Sb_Ge in a puckered GeSe single layer without substrate by dielectric-dependent range-separated hybrid r2SCAN (remark: the defect holds the carrier little better than the perfect sheet does; the same atoms are lower as another defect; an unsure charge correction; such values missed their lab check) => (2−/−) thermodynamic transition level above the valence band edge 2.60 eV, (2−/−) thermodynamic transition level below the conduction band edge 0.06 eV, CTL (-1/-2) w.r.t. vacuum -2.92 eV
Br-covered Si(100) at 6.8 Br atoms/nm², starting from the clean p(2×2) buckled-dimer surface, removal of one surface atom as SiBr4(g), 1.18 nm² surface cell by rev-vdW-DF2//r2SCAN+rVV10 (remark: not checked against measurements; an upper bound) => ΔE_removal at the most favorable site found, with any ligands drawn from the surface 5.65 eV
H-transfer step from adsorbed Mo(OH) to the Mo(111) surface, Mo(OH)* → MoO* + H* by harmonic transition-state theory on rev-vdW-DF2 (remark: this method missed its lab check on barriers) => 200 °C forward rate constant, log10(k/s⁻¹) 4.0, 300 °C forward rate constant, log10(k/s⁻¹) 5.6, 400 °C forward rate constant, log10(k/s⁻¹) 6.7, 300 °C reverse rate constant per site at unit coverages, log10(k/s⁻¹) 0.4
polar Pca2₁ phase of Hf0.5Zr0.5O2 with 6.25 cat.% Ge, (111) epitaxial film, 0% biaxial strain, alloy modeled by one Hf15Zr15Ge2O64 SQS by HSE06 on r2SCAN+rVV10 geometries (remark: not checked against measurements) => theoretical bandgap (counting any defect levels) 5.6 eV
a-SiO2 slab with 4.1 surface OH per nm², reaction O-H* + Ru(dmpd)2 → O-Ru(dmpd)* + Hdmpd (Ru(dmpd)2 = bis(2,4-dimethylpentadienyl)ruthenium) at a full inhibitor layer of bis(dimethylamino)dimethylsilane (bound by SiMe2(NMe2)2 + H* → SiC4H12N* + C2H7N; 2.1 per nm²), less one molecule per cell,, 1.45 nm² supercell by r2SCAN+rVV10 (remark: one patch of a glass that a learned potential made; the reference layer relaxed to a lower form; the slab has a lower form) => Bader charge of the reacting O atom at the transition state -1.43 e, Bader charge of the reacting H atom at the transition state 0.49 e, Bader charge of the reacting Ru atom at the transition state 0.88 e, Bader charge of the reacting C atom at the transition state -0.20 e
(001)Si/SiO2 structure (model no. 2), interstitial H (charge -1; 3.1 Å into the Si from the interface; nearest its centre are H at 0.0 Å, Si at 1.6 Å and Si at 2.2 Å) in a stack by PBEsol on HSE06 geometries (remark: atoms' shifts narrowly missed their lab check; one small model of the interface) => defect-induced Si 2p BE shift in the initial-state approximation (one atom, 1.6 Å from the defect center) -0.84 eV, defect-induced Si 2p BE shift in the initial-state approximation (one atom, 2.2 Å from the defect center) -0.36 eV, defect-induced Si 2p core-level binding energy shift (initial-state approximation, single atom at 2.6 Å from the defect centre, lower-valued of 2 groups there) -0.55 eV, change in Si 2p binding energy on introducing the defect (initial-state model, single atom, higher in value of 2 kinds of site 2.6 Å from the defect centre) -0.49 eV, defect-induced Si 2p core-level binding energy shift (initial-state approximation, single atom at 2.7 Å from the defect centre, lower-valued of 2 groups there) -0.73 eV, change in Si 2p binding energy on introducing the defect (initial-state model, single atom, higher in value of 2 kinds of site 2.7 Å from the defect centre) -0.40 eV
amorphous Ga-Zn-O with Ga:Zn = 5:1, O atom (neighbours Ga at 1.84 Å (which has 4 O), Ga at 1.86 Å (3 O), Ga at 1.94 Å (5 O); 3.21 Å from the defect) at an O vacancy holding one H (charge 0; as H on metal; the missing O was bonded to 3 Ga; nearest metals Ga at 1.6 Å, Ga at 1.8 Å, Ga at 2.0 Å, Ga at 3.5 Å and Ga at 3.5 Å) by HSE06 on r2SCAN geometries (remark: a learned potential made the glass; the structure isn't a minimum in HSE06; this form is never the stable one in HSE06) => spin-up minus spin-down s-electron count in the atomic PAW sphere 0.005 electrons, p spin population ρ_p inside the atom's PAW sphere 0.063 electrons
reaction Mo(CO)6(g) + 2 SiH4(g) → MoSi2(s) + 6 CO(g) + 4 H2(g), per Mo(CO)6 consumed by optB88-vdW//rev-vdW-DF2 (remark: this method missed its lab check, putting depositions too far uphill) => reaction energy without zero-point or thermal corrections 3.69 eV, Gibbs free energy of reaction at 200 °C and 1 bar partial pressure of each gas -1.06 eV, Gibbs free energy of reaction at 300 °C and 1 bar partial pressure of each gas -1.95 eV, Gibbs free energy of reaction at 400 °C and 1 bar partial pressure of each gas -2.85 eV